Crystal & Space group & Method & Bulk elastic modulus [GPa] & measured \\
\hline
NaAl₃O₆H₂ & R3̄m & r²SCAN & 181 & - \\
skippenite (Bi2TeSe2) & R-3m & r2SCAN+rVV10 & 33 & - \\
YTc₂Ge₂ & I4/mmm & r²SCAN & 138 & - \\
(NH4)6Zn6RhF21 & R-3 & r2SCAN+rVV10 & 86 & - \\
RuBe2Al4 & Cmmm & PBEsol & 130 & - \\
ZnBiSb & P4₁2₁2 & r²SCAN & 39 & - \\
KNbS₂ & P6̄m2 & r2SCAN+rVV10 & 80 & - \\
TaO(AsO4) & P4/n & r²SCAN & 76 & - \\
In₃Ga₄ & Pbcm & r²SCAN & 48 & - \\
Mn₃Ni₅Sn₄ & P3̄m1 & r²SCAN & 122 & - \\
WSe2 & C2/m & r2SCAN+rVV10 & 50 & WSe2 (P63/mmc): bulk modulus = 72 GPa \\
scheelite strontium tungstate & - & r²SCAN & 73 & bulk modulus = 64 GPa \\